In-Ga-O in the amorphous phase (In:Ga at. ratio 1:5), O atom (neighbours Ga at 1.86 Å (which has 4 O), Ga at 1.87 Å (5 O), Ga at 2.09 Å (5 O)), quenched sample no. 3, free of defects by LAK ΔSCF on r2SCAN geometries (remark: not checked against measurements; a learned potential made the glass) → core-level O 1s binding-energy shift (relative to its element's mean in the defect-free film) -0.10 eV
bare amorphous InGaZnO4, N atom (in C2H6N; bonded to 2 C, and to Ga of the surface) of the adsorbed product of the step Ta(NMe2)5 → Ta(NMe2)4* + NMe2*, coverage 0.86 per nm² by PBEsol ΔSCF on r2SCAN+rVV10 geometries (remark: not checked against measurements; one small patch, and a learned potential made the glass; the product may have lower forms) → core-level N 1s binding-energy shift (relative to N bonded to 2 C and Ta in gaseous Ta(NMe2)5, a mean over 5 such atoms) 1.02 eV
alpha-AlF3 (01-12), 6-fold coordinated site, ligand transfer F* + AlCl(CH3)2 → Cl* + AlF(CH3)2, which hands Cl to a top Al atom (originally bonded to 6 F; already with 2 Cl in place of as many F), 1.92 nm² surface cell by r2SCAN+rVV10 (remark: the ligand ends on another atom) → Cl-Al distance in the product between the atoms that were meant to bond 4.79 Å
interstitial O near the SiO2/GaN interfaces on both polar faces, 3.0 Å into the GaN from interface 1, the Ga face, (0001), of GaN against SiO2, bonded to 4 Ga at charge +2, bonded to 3 Ga + 1 N at charge 0 by DFT-HSE06 (remark: one site in one model; includes a wider rearrangement of the stack; the defect moves or rebonds away from this site; this method missed its lab check; includes rebonding) → mass-weighted displacement ΔQ between the charge states (+1/0) 14.9 amu^½ Å
the aqueous conversion of [Sr(C4H5O6)(H2O)7]⁺ (dodecahedral, singlet, ligand bound by 1 carboxyl O, protonated at alcohol O ×2 and carboxyl O) to [Sr(C4H5O6)(H2O)6]⁺ (capped square antiprismatic, singlet, ligand bound by 2 alcohol OH and 1 carboxyl O, protonated at carboxyl O and coordinated alcohol O ×2), balanced by liquid water; ligand, in any protonation state: L-tartrate by LC-ωPBE-D3(BJ)/SMD//B3LYP-D4 with no outer waters (remark: not checked against measurements) → standard Gibbs energy change at 25 °C 6.8 kJ/mol
short-circuited TiN(111)/wz-AlN(0001)/TiN(111) heterostructure with each electrode terminated by its Ti plane, 8 cation planes thick, rock-salt TiN strained to fit the film, abrupt single-domain model, with 1/3 N removed for each outermost cation at its top interface, polarized toward the top interface by LDA on r2SCAN+rVV10 geometries (remark: not checked against measurements; sensitive to spin) → out-of-plane electric field in the film (negative if it opposes the polarization) -2.0 MV/cm
reaction TiCpCl2* → TiCl2* + (Cp)* on Si/Ti-terminated C54-TiSi2(131) (axes a < b < c) by rev-vdW-DF2 (remark: this method missed its lab check; the barrier may be too low, as DFT didn't follow the whole path; a much lower path may exist; DFT didn't follow the whole path) → activation barrier from the adsorbed reactant 1.24 eV
non-crystalline In–Ga–Zn oxide with [In]:[Ga]:[Zn] = 2:1:3, O atom (bonded to 2 Ga and 1 Zn; 3.17 Å from the defect) at an O vacancy (charge +2; the missing O was bonded to 2 Ga and 1 Zn; nearest metals Ga at 1.4 Å, Zn at 2.2 Å, Ga at 2.5 Å, Zn at 2.7 Å and Zn at 2.8 Å) by HSE06 on r2SCAN geometries (remark: such values missed their lab check; a learned potential made the glass; includes a lasting rearrangement of the glass) → quadrupole coupling C_Q of ¹⁷O -3.38 MHz